Computed values

compound, case, theory, remark, result
"aminated monoclinic HfO2(001), with 3.8 bridging NH2 and 3.8 bridging OH per nm², then modified (added HCl: 1.9 per nm²)", "recoil ejection of HfCl from the surface, kick along the outward normal to the group HfCl as a whole with ligands that it shared with its neighbours, which has 6 Hf-O and 1 Cl-Hf bonds to the surface and whose Hf lies 3.18 Å below the highest atom, 1.06 nm² cell at 0 K", RPBE on r2SCAN geometries, not checked against measurements, energy cost of removing a neutral HfCl group with both fragment and surface held rigid 19.39 eV
"bromine-modified germanium (100) (starting surface: clean, p(2×2) asymmetric dimers, amount added: 1.6 atoms/nm²)", "recoil ejection of Br from the surface, kick along the outward normal to the Br atom, which has 1 Br-Ge bond to the surface and is outermost, 1.28 nm² cell at 0 K", r2SCAN+rVV10 on r2SCAN geometries, the same calculation in r2SCAN missed its lab check on differences between elements' cohesive energies, vertical dissociation energy for removing a neutral bromine atom at fixed geometry 3.41 eV
"initially bare Mo(110), then modified (added F: 4.8 per nm²)", "recoil ejection of MoF from the surface, kick along the outward normal to the group MoF as a whole with ligands that it shared with its neighbours, which has 10 Mo-Mo, 1 Mo-F and 2 F-Mo bonds to the surface and whose Mo lies 1.37 Å below the highest atom, 0.84 nm² cell at 0 K", r2SCAN meta-GGA, this method missed its lab check on differences between elements' cohesive energies, energy cost of removing a neutral MoF group with both fragment and surface held rigid 8.54 eV
H-covered Si(110) (one H on each first-layer Si) after incorporating 3.2 HCl units per nm² of surface, "recoil ejection of SiHCl2 from the surface, kick along the outward normal to the group SiHCl2 as a whole, which has 1 Si-Si bond to the surface and whose Si lies 1.43 Å below the highest atom, 1.25 nm² cell at 0 K", r2SCAN meta-GGA, this method missed its lab check on differences between elements' cohesive energies, energy cost of removing a neutral SiHCl2 group with both fragment and surface held rigid 2.88 eV
"Si0.5Ge0.5(100)-(2×1), with one H on each dimer atom, then modified (H replaced by Cl: 1.6 per nm²)", "recoil ejection of SiCl from the surface, kick along the outward normal to the group SiCl as a whole, which has 3 Si-Ge bonds to the surface and whose Si lies 1.94 Å below the highest atom, 1.22 nm² cell at 0 K", RPBE on r2SCAN geometries, not checked against measurements, energy cost of removing a neutral SiCl group with both fragment and surface held rigid 4.95 eV
"SiO2 (α-cristobalite) (101) having 4.9 F per nm², with HF added at 3.7 per nm²", "recoil ejection of OSiF2(OH) from the surface, kick along the outward normal to the group OSiF2(OH) as a whole, which has 1 O-Si bond to the surface and whose O lies 2.60 Å below the highest atom, 1.63 nm² cell at 0 K", HSE06 on r2SCAN geometries, not checked against measurements, energy cost of removing a neutral OSiF2(OH) group with both fragment and surface held rigid 6.68 eV
"a-InGaZnO4 dosed with 7.7 HCl per nm², starting from the bare surface", "recoil ejection of ZnCl from the surface, kick along the outward normal to the group ZnCl as a whole with ligands that it shared with its neighbours, which has 1 Zn-O, 2 Zn-Cl and 1 Cl-Zn bonds to the surface and whose Zn lies 0.91 Å below the highest atom, 1.16 nm² cell at 0 K", RPBE on r2SCAN geometries, not checked against measurements; a learned potential made the glass, energy cost of removing a neutral ZnCl group with both fragment and surface held rigid 5.51 eV
fluorinated monoclinic ZrO2(001) with 7.5 bridging F per nm², "recoil ejection of ZrF2 from the surface, kick along the outward normal to the group ZrF2 as a whole with ligands that it shared with its neighbours, which has 4 Zr-O and 2 F-Zr bonds to the surface and whose Zr lies 1.14 Å below the highest atom, 1.07 nm² cell at 0 K", r2SCAN meta-GGA, not checked against measurements, energy cost of removing a neutral ZrF2 group with both fragment and surface held rigid 16.88 eV
bare bixbyite In2O3(111), "recoil ejection of O from the surface, kick 50° from the outward normal at a random open azimuth to the O atom, which has 3 O-In bonds to the surface and is outermost, 1.78 nm² cell at 0 K", HSE06 on r2SCAN geometries, not checked against measurements; not converged with the k-mesh, vertical dissociation energy for removing a neutral oxygen atom at fixed geometry 5.80 eV
"fluorinated wurtzite ZnO(0001), with 5.6 bridging F per nm²", "recoil ejection of F from the surface, kick along the outward normal to the F atom, which has 3 F-Zn bonds to the surface and lies 0.01 Å below the highest atom, 1.08 nm² cell at 0 K", r2SCAN+rVV10 on r2SCAN geometries, not checked against measurements; not converged with the k-mesh, vertical dissociation energy for removing a neutral fluorine atom at fixed geometry 5.47 eV
initially adsorbate-free Cu(111) slab with Br added at an areal density of 13.7 nm⁻², "recoil ejection of CuBr from the surface, kick along the outward normal to the group CuBr as a whole with ligands that it shared with its neighbours, which has 3 Cu-Br and 1 Br-Cu bonds to the surface and whose Cu lies 1.39 Å below the highest atom, 0.66 nm² cell at 0 K", r2SCAN+rVV10 on r2SCAN geometries, the same calculation in r2SCAN missed its lab check on differences between elements' cohesive energies; may be of another electronic state than r2SCAN's, energy cost of removing a neutral CuBr group with both fragment and surface held rigid 4.14 eV
clean TiN(100) after replacing N with 3 F at 5.6 nm⁻², "recoil ejection of TiF from the surface, kick along the outward normal to the group TiF as a whole, which has 1 Ti-N and 3 Ti-F bonds to the surface and whose Ti lies 0.74 Å below the highest atom, 0.71 nm² cell at 0 K", RPBE on r2SCAN geometries, not checked against measurements, energy cost of removing a neutral TiF group with both fragment and surface held rigid 7.49 eV
"rearranged form of amorphous Al2O3 with F, then modified (O replaced by 2 F: 0.9 per nm²)", "recoil ejection of AlF2 from the surface, kick along the outward normal to the group AlF2 as a whole, which has 2 Al-O bonds to the surface and whose Al lies 1.32 Å below the highest atom, 1.11 nm² cell at 0 K", RPBE on r2SCAN geometries, not checked against measurements; a learned potential made the glass, energy cost of removing a neutral AlF2 group with both fragment and surface held rigid 6.40 eV
initially adsorbate-free W(110) slab with H added at an areal density of 7.1 nm⁻², "recoil ejection of W from the surface, kick along the outward normal to the W atom, which has 10 W-W and 3 W-H bonds to the surface and lies 1.07 Å below the highest atom, 0.85 nm² cell at 0 K", r2SCAN+rVV10 on r2SCAN geometries, the same calculation in r2SCAN missed its lab check on differences between elements' cohesive energies; the free atom's calculated spin isn't the real one's, vertical dissociation energy for removing a neutral tungsten atom at fixed geometry 10.59 eV
"β-phase Si3N4(0001) carrying 6.0 NH2 and 6.0 NH per nm², subsequently modified by 0.7 added HF per nm²", "recoil ejection of SiF(NH2) from the surface, kick along the outward normal to the group SiF(NH2) as a whole, which has 2 Si-N bonds to the surface and whose Si lies 1.57 Å below the highest atom, 1.50 nm² cell at 0 K", r2SCAN meta-GGA, not checked against measurements, energy cost of removing a neutral SiF(NH2) group with both fragment and surface held rigid 8.57 eV